First-principles data

r2SCAN+rVV10 gives non-crystalline (SnO2)0.52(ZnO)0.32(WO3)0.16 (remark: a learned potential made the glass) a density of 6.293 g/cm³, a Young's modulus of 86.8 GPa, a mean coordination of the cations of 5.20, a mean bond length of 2.007 Å and a formation energy of -1.81 eV/atom.
r2SCAN+rVV10 predicts that a-Hf0.54Si0.35La0.11Ox (remark: a learned potential made the glass) has a density of 6.617 g/cm³, a Young's modulus of 106 GPa, a mean coordination of the cations of 5.58, a mean bond length of 2.052 Å and a formation energy of -3.45 eV/atom.
DFT (r2SCAN) predicts that non-crystalline (In2O3)0.389(HfO2)0.389(MgO)0.222 (remark: a learned potential made the glass) has a static dielectric constant of 16.0.
r2SCAN with HSE06's shift predicts that non-crystalline (ZnO)0.701(Ga2O3)0.299 (remark: a learned potential made the glass) has a refractive index at 633 nm of 1.945.
r2SCAN+rVV10 gives non-crystalline Ge9Sb15Te56S20 (at.%) (remark: a learned potential made the glass) a density of 5.127 g/cm³, a Young's modulus of 19.7 GPa, a mean coordination of 2.45, a mean bond length of 2.664 Å and a formation energy of -0.0345 eV/atom.
DFT (r2SCAN) predicts that amorphous Al50Si50 oxynitride with 30% N (remark: a learned potential made the glass) has a static dielectric constant of 7.47.
r2SCAN with HSE06's shift predicts that non-crystalline Ge21Te40S39 (at.%) (remark: a learned potential made the glass; this method failed a lab check: Tauc gap, between like materials) has a theoretical Tauc gap of 0.986 eV.
DFT (r2SCAN) predicts that amorphous Nb35Ti7Te58 oxide (remark: a learned potential made the glass) has a static dielectric constant of 29.8.
r2SCAN+rVV10 predicts that non-crystalline As5Te78S17 (at.%) (remark: a learned potential made the glass) has a density of 5.324 g/cm³, a Young's modulus of 20.3 GPa, a mean coordination of 2.28, a mean bond length of 2.719 Å and a formation energy of 0.115 eV/atom.
DFT (r2SCAN) gives non-crystalline Ge33Te45Se22 (at.%) (remark: a learned potential made the glass) a static dielectric constant of 21.4.
r2SCAN+rVV10 gives non-crystalline Al0.7Si0.14Hf0.09La0.07O1.256N0.239 (remark: a learned potential made the glass) a density of 4.091 g/cm³, a Young's modulus of 149 GPa, a mean coordination of the cations of 4.67, a mean bond length of 1.915 Å and a formation energy of -2.95 eV/atom.
r2SCAN+rVV10 predicts that non-crystalline Ge40Te53S7 (at.%) (remark: a learned potential made the glass) has a density of 5.257 g/cm³, a Young's modulus of 25.9 GPa, a mean coordination of 2.79, a mean bond length of 2.644 Å and a formation energy of 0.0229 eV/atom.
r2SCAN+rVV10 gives non-crystalline (HfO2)0.62(SiO2)0.27(ZrO2)0.11 (remark: a learned potential made the glass) a density of 6.952 g/cm³, a Young's modulus of 113 GPa, a mean coordination of the cations of 5.60, a mean bond length of 2.011 Å and a formation energy of -3.47 eV/atom.
hybrid DFT (HSE06) gives non-crystalline (Al2O3)0.319(SiO2)0.582(Sc2O3)0.099 (remark: a learned potential made the glass) a theoretical gap with tail states of 5.62 eV.
r2SCAN+D3 predicts that non-crystalline Ga8Ge34Te58 (at.%) (remark: a learned potential made the glass) has a theoretical gap without tail states of 0.98 eV.
DFT (r2SCAN) predicts that non-crystalline (HfO2)0.713(ZrO2)0.223(Ta2O5)0.064 (remark: a learned potential made the glass) has a static dielectric constant of 20.5.
r2SCAN with HSE06's shift predicts that non-crystalline Al0.77Hf0.23O1.135N0.32 (remark: a learned potential made the glass) has a theoretical Tauc gap of 4.47 eV and a refractive index at 633 nm of 1.896.
r2SCAN+rVV10 predicts that a-Al0.71Ba0.19Hf0.1Ox (remark: a learned potential made the glass) has a density of 4.324 g/cm³, a Young's modulus of 101 GPa, a mean coordination of the cations of 5.10, a mean bond length of 2.120 Å and a formation energy of -3.30 eV/atom.
r2SCAN+rVV10 predicts that amorphous Si25Ag5Se70 (remark: a learned potential made the glass) has a density of 3.925 g/cm³, a Young's modulus of 18.9 GPa, a mean coordination of 2.73, a mean bond length of 2.363 Å and a formation energy of -0.270 eV/atom.
DFT (r2SCAN) gives non-crystalline (HfO2)0.678(Nb2O5)0.149(GeO2)0.172 (remark: a learned potential made the glass) a static dielectric constant of 18.9.
r2SCAN with HSE06's shift predicts that non-crystalline (SnO2)0.72(ZrO2)0.28 (remark: a learned potential made the glass) has a theoretical Tauc gap of 3.24 eV and a refractive index at 633 nm of 2.072.
r2SCAN with HSE06's shift predicts that amorphous In53Zn37Ge10 oxide (remark: a learned potential made the glass) has a refractive index at 633 nm of 2.079.
r2SCAN with HSE06's shift predicts that non-crystalline Ag9Se91 (at.%) (remark: a learned potential made the glass) has a refractive index at 1550 nm of 3.130.
r2SCAN+rVV10 predicts that non-crystalline Sb58Se42 (at.%) (remark: a learned potential made the glass) has a density of 5.621 g/cm³, a Young's modulus of 25.3 GPa, a mean coordination of 2.75, a mean bond length of 2.747 Å and a formation energy of -0.0791 eV/atom.
DFT (r2SCAN) gives non-crystalline In2O3–Ga2O3 (68 mol% In2O3, 32 mol% Ga2O3) (remark: a learned potential made the glass) a static dielectric constant of 15.8.
DFT (r2SCAN) gives a-Ta0.56Y0.44Ox (remark: a learned potential made the glass) a static dielectric constant of 17.8.
r2SCAN+rVV10 predicts that non-crystalline (ZnO)0.462(MgO)0.33(Al2O3)0.099(SnO2)0.11 (remark: a learned potential made the glass) has a density of 4.553 g/cm³, a Young's modulus of 118 GPa, a mean coordination of the cations of 4.58, a mean bond length of 1.977 Å and a formation energy of -2.28 eV/atom.
r2SCAN+rVV10 predicts that amorphous Ta76Ti14Si10 oxide (remark: a learned potential made the glass) has a density of 6.700 g/cm³, a Young's modulus of 87.8 GPa, a mean coordination of the cations of 5.38, a mean bond length of 1.921 Å and a formation energy of -3.04 eV/atom.
r2SCAN+rVV10 gives non-crystalline (ZnO)0.76(MgO)0.24 (remark: a learned potential made the glass) a density of 4.883 g/cm³, a Young's modulus of 92.5 GPa, a mean coordination of the cations of 4.11, a mean bond length of 1.983 Å and a formation energy of -1.82 eV/atom.